According to DFT-r2SCAN, the (0001) surface of ThTiGe3 (P63/mmc) has a surface energy per unit area of 1.34 J/m².